Within PBEsol (partly with r2SCAN force constants) + T-matrix and Boltzmann transport, a chlorine-on-oxygen substitution in beta-Ga2O3 (C2/m) (threefold (two octahedral Ga neighbors) O site, charge +1, no free-carrier scattering, 1e20 defects/cm³) (remark: the same calculation in r2SCAN missed its lab check on dopants that give free carriers; the longest shear waves are probably too slow) is found to have an average mass-only phonon-defect scattering rate at 1 THz of 0.0069 ns⁻¹.

Within r2SCAN + T-matrix and Boltzmann transport, a selenium-on-carbon substitution in 4H-CSi (4H polytype, hexagonal (h) C site, charge +2, no free-carrier scattering, 1e20 defects/cm³) (remark: this method missed its lab check on dopants that give free carriers) is found to have an average mass-only phonon-defect scattering rate at 2 THz of 0.47 ns⁻¹, an average mass-only phonon-defect scattering rate at 3 THz of 3.1 ns⁻¹, an average mass-only phonon-defect scattering rate at 4 THz of 15 ns⁻¹, an average mass-only phonon-defect scattering rate at 6 THz of 250 ns⁻¹, an average mass-only phonon-defect scattering rate at 8 THz of 110 ns⁻¹ and an average mass-only phonon-defect scattering rate at 12 THz of 65 ns⁻¹.